Calculated properties

compound & case & functional & remark & (+6/+5) charge transition level above the VBM of amorphous In$_{2}$O$_{3}$ [eV] & (+5/0) charge transition level above the VBM of amorphous In$_{2}$O$_{3}$ [eV] \\
\hline
O vacancy decorated with NH near the interface of amorphous HfO$_{2}$ on amorphous In$_{2}$O$_{3}$ & 1.0 Å into the amorphous HfO2 from interface 1 & r²SCAN & one site in one model; the passivant doesn't stay bonded at the defect; the defect moves or rebonds away from this site; a nearby site is lower; a lower state of another sort isn't counted; includes a wider rearrangement of the stack; its depth differs with its charge; the same calculation in HSE06 missed its lab check & 0.20 & 0.89 \\